{"compound": "rhombohedral CuSnSi2O6", "space_group": "No. 148", "method": "r2SCAN+rVV10", "theoretical density [g/cm^3]": 5.322, "average distance from each atom to its closest neighbor [angstrom]": 1.830, "cell length a [angstrom]": 4.758, "unit cell dimension c [angstrom]": 31.94, "average distance from the Cu site to its 3 nearest neighbors [angstrom]": 1.954}
{"compound": "hexagonal InHF2", "space_group": "No. 194", "method": "DFT-HSE06", "theoretical density [g/cm^3]": 3.228, "average distance from each atom to its closest neighbor [angstrom]": 1.555, "cell length a [angstrom]": 4.329, "unit cell dimension c [angstrom]": 9.752, "average distance from the In site to its 6 nearest neighbors [angstrom]": 2.819}